DFT results

Compound, Space group, Theory, Formation energy from the elements [eV per atom]
Sr2GaSbO6, I4/m, PBE, -2.21